{"formula": "La₂Pt₃NiAl₄", "sg": "#115", "case": "v_Pt⁰ center (5-fold site), 30-atom cell, from the pure elements", "xc": "SCAN+rVV10", "remark": "doubtful: it includes the strain energy of another functional's geometry", "formation energy [eV]": 4.02}
{"formula": "La6ZrO12", "sg": "R-3", "case": "neutral O vacancy (next to 4 La), 38-atom cell, from the pure elements", "xc": "r²SCAN", "formation energy [eV]": -0.65}